DFT results

- Nb (Im-3m), jump of one solute Mo atom into a neighboring Nb vacancy, 2.86 Å hop along (0.5, 0.5, 0.5) in fractional coordinates: LAK + a wind-force scattering model (remark: the same calculation in r2SCAN missed its lab check; its sign is often wrong in transition metals) electron-wind coefficient K, the wind's effective charge times the resistivity (negative if pushed along the electron flow) (current along the jump) 141 μΩ cm
- Al3Nb (I4/mmm), jump of one host Al atom into a neighboring Al vacancy, 2.71 Å jump with fractional vector -0.5, 0.5, 0, from the 4d Al site to an equivalent one, D022 structure: r2SCAN + a wind-force scattering model (remark: this method missed its lab check; the scattering model may not suit this case; may be far off, as the crystal has few carriers; its sign is often wrong in transition metals) electron-wind coefficient K, the wind's effective charge times the resistivity (negative if pushed along the electron flow) (current along the jump) -123 μΩ cm
- Mo (Im-3m), jump of one solute V atom into a neighboring Mo vacancy, 2.73 Å hop along (0.5, 0.5, 0.5) in fractional coordinates: LAK + a wind-force scattering model (remark: the same calculation in r2SCAN missed its lab check; its sign is often wrong in transition metals) electron-wind coefficient K, the wind's effective charge times the resistivity (negative if pushed along the electron flow) (current along the jump) 78 μΩ cm
- PdSi (Pnma), jump of one host Pd atom into a neighboring Pd vacancy, 2.91 Å jump with fractional vector -0.01, -0.5, -0.38: r2SCAN + a wind-force scattering model (remark: this method missed its lab check; its sign is often wrong in transition metals) electron-wind coefficient K, the wind's effective charge times the resistivity (negative if pushed along the electron flow) (current along the jump) -253 μΩ cm, electron-wind coefficient K, the wind's effective charge times the resistivity (negative if pushed along the electron flow) (current along b) -366 μΩ cm, electron-wind coefficient K, the wind's effective charge times the resistivity (negative if pushed along the electron flow) (current along c) -193 μΩ cm